Compound, Space group, System, Theory, Remark, Result
F6 Fe1 O2, P-1, -, r2SCAN+rVV10 shifted to the HSE06 gap, -, refractive index at 589 nm (at 19° from a) 1.87; refractive index at 589 nm (at 28° from b) 2.02; refractive index at 589 nm (at 54° from c) 2.49
CaTi2SnO6, Amm2, -, DFT-r2SCAN, -, hole polaron mass 2.5 m_e
Ca1 Sr2, P-3m1, -, DFT-r2SCAN, -, net moment 0.01 μB/atom
O6 Ta1 Ti2, P4_2nm, -, DFT-HSE06, -, calculated least direct gap 1.73 eV
Bi1 Hf2, I4/mmm, -, DFT-r2SCAN, -, states at Fermi level with spin-orbit coupling 0.64 per eV per atom
Nb1 Sb1 Si1, P4/nmm, conduction-band electrons, HSE06 with spin–orbit coupling, -, Seebeck coefficient at 300 K (doping 1e+21 per cm³) -6 μV/K
SnS/Bi2Te2S heterobilayer, -, -, r2SCAN+rVV10 with HSE06 band edges, "unreliable, as it has next to no gap", electron barrier from the lower sheet into the upper 1.974 eV
IrSb3(110) covered by cubic GaN(110), -, -, r2SCAN+rVV10 with HSE06 band edges, -, valence offset (film less substrate) -1.88 eV; conduction offset (film less substrate) 0.43 eV